Calculations on a (0001) slab of TbTlSe2 (R-3m) (terminated by a half layer of Tl over Se, from the bulk band edges) with r2SCAN+rVV10 (remark: 4f levels left out) yield a CBM depth below vacuum of 2.31 eV.
Calculations on substitutional oxygen on the fluorine site (OF) in GaTeF (Pm) (site 1a at 0.7 0 0.79, in the growth that favours it most) with r2SCAN+rVV10 with HSE06 band edges yield an E_form (EF at midgap) of 1.41 eV.
With HSE06, we obtain for substitutional fluorine on the oxygen site (FO) in Bi2TeO6 (P21/c) (site 4e at 0.26 0.78 0.1) a transition level ε(+/−) measured from the VBM of 3.18 eV and a transition level ε(+/−) measured down from the CBM of 1.74 eV.
Calculations on a (10-1) slab of sodium trihydrogen selenite (P21/c) (terminated by H (out of HO) over O, O (out of HO), O, NaHSe2, O and HO, from the bulk band edges) with r²SCAN yield a CBM depth below vacuum of 2.59 eV.
With r2SCAN+rVV10, we obtain for a (001) slab of Ga4Ba7Sb9 (Pmmn) (terminated by Sb over Ba, Ba2Sb4, 2 Ga and 2 Ga) an E_surf of 0.55 J m-2.
Calculations on a (001) slab of InSc6S4 (Cmcm) (terminated by a half layer of Sc over S) with r²SCAN yield a direction-averaged surface stress (tensile positive) of 0.4 N/m.
With r²SCAN, we obtain for a (010) slab of Sn4NiLu (Cmmm) (terminated by 2 Sn over Ni) a WF of 4.35 eV.
Calculations on substitutional fluorine on the tellurium site (FTe) in AlCdSbTe (R3m) (in the growth that favours it most) with r2SCAN+rVV10 with HSE06 band edges yield an E_form (EF at midgap) of 1.71 eV.
Calculations on a scandium antisite on the copper site (ScCu) in delafossite copper scandium oxide (R-3m) (in the growth that favours it most) with r2SCAN with HSE06 band edges yield an E_form (EF at midgap) of 5.21 eV.
With r²SCAN, we obtain for a (001) slab of Al8Au4CaSi (P4mm) (terminated by Ca over Si and, on the other side, terminated by Au over 2 Al, Au, 2 Al, Au and 2 Al) a γ_avg of 1.19 J m-2 and an average tensile surface stress (τ11 + τ22)/2 of -0.5 N/m.
Calculations on an aluminum interstitial (Al_i) in mullite-type Al4Bi2O9 (in the growth that favours it most) with r2SCAN with HSE06 band edges (remark: further charges may be stable) yield an E_form (EF at midgap) of 3.52 eV.
With r2SCAN+U, we obtain for a (11-20) slab of PtNiSr3O6 (R-3c) (terminated by 2 Sr over 2 O) a theoretical band gap at the surface of 2.25 eV.
With r²SCAN, we obtain for a (011) slab of Sr4Ba3O7 (Immm) (terminated by a half layer of Ba over O, Ba, O and Sr) a vertical relaxation of surface barium (negative towards the centre of the slab) of 0.03 angstrom.
With r2SCAN+rVV10, we obtain for a (110) slab of Zn3HgTe4 (Pmn21) (terminated by ZnTe over Te, from the bulk band edges) a CBM depth below vacuum of 4.02 eV.
Calculations on the (100) surface of TaNiGa (F-43m) (ending in TaGa over Ni, from the bulk band edges) with HSE06 yield a CBM depth below vacuum of 4.27 eV.
With r²SCAN, we obtain for a (010) slab of Au3Sc (Pmmn) (terminated by a half layer of Au over ScAu) a direction-averaged surface stress (tensile positive) of 1.2 N/m.
Calculations on a vacant copper site (VCu) in Ga2CuAsTe2 (I-4m2) with DD-RSH-CAM yield an acceptor ionization energy (0/−) of 0.03 eV and a transition level ε(0/−) measured down from the CBM of 1.14 eV.
With r2SCAN with HSE06 band edges, we obtain for interstitial H in YPS (Pnma) (in the growth that favours it most) a defect formation energy of the +1 charge state for EF at the valence band edge of 0.67 eV, a defect formation energy of the 0 charge state for EF at the valence band edge of 1.55 eV and a defect formation energy of the -1 charge state for EF at the valence band edge of 2.76 eV.
Calculations on Mg on Hf's site in HfO2 (Pca21) with HSE06 (remark: the host may rearrange around Mg_Hf(0)) yield a metastable acceptor ionization energy (0/−) of 1.17 eV and a metastable transition level ε(0/−) measured down from the CBM of 4.91 eV.
Calculations on hole self-trapping in dibarium magnesium disilicate (C2/c) with r²SCAN yield an energy gain upon self-trapping of 0.79 eV, an energy level above the valence band maximum of 2.14 eV, a lattice distortion energy of 1.35 eV and a hopping energy barrier E_hop of 0.27 eV.
With r2SCAN+rVV10, we obtain for Ca2LaZn2Si2 (R-3m) a monolayer thickness excluding van der Waals radii of 8.33 angstrom, a layer strain upon isolation from the bulk of 0.2 %, a stacking period per layer in the parent crystal of 11.86 angstrom and a min. interlayer contact length of 4.16 angstrom.
With r²SCAN, we obtain for a sulfur–phosphorus defect pair (SC–PC) in 4H-carborundum (P63mc) a complex binding energy (energy released on pairing) for P_C⁺ + S_C²⁺ ⇌ (P_C-S_C)³⁺ of -0.93 eV, a complex binding energy (energy released on pairing) for P_C⁺ + S_C⁺ ⇌ (P_C-S_C)²⁺ of -0.52 eV and a complex binding energy (energy released on pairing) for P_C⁺ + S_C⁰ ⇌ (P_C-S_C)⁺ of -0.15 eV.
With r2SCAN with HSE06 band edges, we obtain for substitutional promethium on the zinc site (PmZn) in zinc selenite (Pnma) (in the growth that favours it most) an E_form (EF at midgap) of 2.21 eV.
With r2SCAN with HSE06 band edges, we obtain for Ba on K's site in KBi2CuS4 (Cmc21) (in the growth that favours it most) an E_form (EF at midgap) of -0.06 eV.